With HSE06 on r2SCAN geometries, we obtain for an O atom (bonded to 2 In and 2 Zn at 1.96 to 2.20 Å) in amorphous InGaZnO4 (cooled at 270 K/ps) (defect-free, quenched sample 6) (remark: such values missed their lab check; a learned potential made the glass) a nuclear quadrupole coupling constant C_Q of ¹⁷O of 3.62 MHz.